DFT results

In$_3$ZnAg$_4$La$_2$ (Amm2) | HSE (remark: doubtful: the cell and its end members may not have kept one structure) | energy of mixing from LaAg2Zn2 and LaAg2In2 in the I4/mmm structure: -6.314 meV/atom